Computed values

1. clean m-HfO2(001), surface O atom (bonded to 2 Hf, and to Mo of the adsorbate; 0.3 Å below the adsorbate-free surface's top heavy atom) beside intact adsorbed MoF6, surface coverage 0.95 nm⁻²: r²SCAN on r²SCAN+rVV10 geometries (remark: the surface is metastable, as it has a lower form; partly dissociated, with a bond stretched by over 18%; at best metastable, as a reacted form is lower; a bond of the surface opens) Bader charge of O (ground state) -1.00 e